potassium lithium iron hydride (K<sub>2</sub>LiFeH<sub>6</sub>) (space group P4/mmm) by DFT (PBEsol) => enthalpy of formation -0.12 eV per atom
barium zirconium lead oxide (Ba<sub>2</sub>ZrPbO<sub>6</sub>) (space group P4/mmm) by MACE-MPA-0 (machine-learned potential) => minimum optical phonon frequency ω<sub>min</sub> at the Γ point (imaginary modes negative) 62.79 1/cm
ordered W<sub>0.5</sub>Mo<sub>0.5</sub>S<sub>2</sub>, 2D sheet, +0.5% biaxial strain in its plane by MACE-MPA-0+D3(BJ) (machine-learned potential) => energy relative to the unstrained structure 0.882 meV per atom, mean in-plane stress (σ<sub>xx</sub> + σ<sub>yy</sub>)/2 (negative in compression) 0.964 N/m
Be3ZnO4 (space group I-42m), +1.5% biaxial strain in the (001) plane, other dimensions held by PBE0@PBE => theoretical band gap E<sub>g</sub> 6.88 eV